With r2SCAN, we obtain for La2V2Ge3 in Cmcm, no. 63 a largest atomic moment of 1.43 μB, a magnetisation of 0.00 T and a size of the spin polarisation at Fermi level of 0.00 %.

Calculations on CrNCl in Pmmn, no. 59 with r²SCAN+rVV10 (remark: the magnetic order is undecided) yield a largest atomic moment of 1.97 μB, a magnetisation of 0.50 T, a size of the spin polarisation at Fermi level of 100 % and a lead of parallel spins over the best other order of 1 meV per magnetic atom.

With r²SCAN+U+rVV10, we obtain for Fe18O25(OH)4 in C2 a largest atomic moment of 3.91 μB, a magnetisation of 0.00 T and a lead of parallel spins over the best other order of -254 meV per magnetic atom.

With r2SCAN, we obtain for Cu3IrO5 in P-1, no. 2 (remark: the magnetic order is undecided) a largest atomic moment of 0.61 μB, a magnetisation of 0.00 T and a size of the spin polarisation at Fermi level of 0.00 %.

With r2SCAN, we obtain for Cu3GaO6 in P2/m, no. 10 a largest atomic moment of 0.71 μB, a magnetisation of 0.16 T, a size of the spin polarisation at Fermi level of 66 % and a lead of parallel spins over the best other order of 7 meV per magnetic atom.

Calculations on Zn3NiS5 in P21, no. 4 with r²SCAN+rVV10 yield a largest atomic moment of 1.35 μB, a magnetisation of 0.00 T and a lead of parallel spins over the best other order of -107 meV per magnetic atom.

Calculations on CoTi2WN5 in Cmc21, no. 36 with r2SCAN yield a largest atomic moment of 1.75 μB, a magnetisation of 0.00 T and a lead of parallel spins over the best other order of -19 meV per magnetic atom.

With r²SCAN+U, we obtain for MgTi3O4 in P-1, no. 2 a largest atomic moment of 0.89 μB and a magnetisation of 0.00 T.